Simulation summary

DFT (PBEsol) gives V_Pd[0] (site 1 of 4) in ScCr2Pd9 (space group P4/mmm, tetragonal) (48 atoms per supercell) (remark: not the ground state) a density of states within about 0.4 eV of the Fermi level of 1.042 states/eV per atom, a spin polarisation near the Fermi level of 42.61 % and a largest spin moment on one atom of 2.841 μB.
HSE06 hybrid DFT predicts that Ni_Co in marcasite-type CoSe2 (1 out of 8) has a density of states within about 0.4 eV of the Fermi level of 0.566 states/eV per atom.